Calculated properties

hexagonal CdHf2N [P63/mmc]
functional: r²SCAN
net magnetic moment: 0.00 μB/atom

tetragonal FeNi2LiO4 [I4/mmm]
functional: r2SCANh
net magnetic moment: 0.00 μB/atom

hexagonal Re3Ba5O15Br [P63cm]
functional: r2SCAN+rVV10
net magnetic moment: 0.00 μB/atom

NiAlSi2 [P3m1]
functional: r²SCAN
net magnetic moment: 0.00 μB/atom

monoclinic TlCsSb2O4 [C2]
functional: r2SCAN+rVV10
net magnetic moment: 0.00 μB/atom

trigonal Ge2P2S6 [P3]
functional: r2SCAN+D4
net magnetic moment: 0.00 μB/atom

monoclinic CsSb2 [C2/m]
functional: r2SCAN+rVV10
net magnetic moment: 0.00 μB/atom

Ni3S2 [R32]
functional: r²SCAN
net magnetic moment: 0.00 μB/atom

NaMgAs [P4/nmm]
functional: r²SCAN
net magnetic moment: 0.00 μB/atom

K3B6O10Br [R3m]
functional: r²SCAN
net magnetic moment: 0.00 μB/atom

hexagonal TaScN2 [P63/mmc]
functional: r2SCAN+rVV10
net magnetic moment: 0.00 μB/atom

orthorhombic BaS (barium sulfide) [Cmcm]
functional: r²SCAN
net magnetic moment: 0.00 μB/atom

rhombohedral TiScN2 [R-3m]
functional: r²SCAN
net magnetic moment: 0.00 μB/atom

trigonal CaB6N6Cl2 [P3]
functional: r2SCAN+rVV10
net magnetic moment: 0.00 μB/atom

trigonal AlInBi2Se5 [P3m1]
functional: optB86b-vdW
net magnetic moment: 0.00 μB/atom

C15 Ru2La [Fd-3m]
functional: r²SCAN
remark: the magnetic order is undecided
net magnetic moment: 0.12 μB/atom